Calculated properties

We ran diffusion Monte Carlo on cohesion (with LDA's fixed nodes) on NaSnP (R3m) and found that its E_coh (DMC) is 2.95 eV atom⁻¹.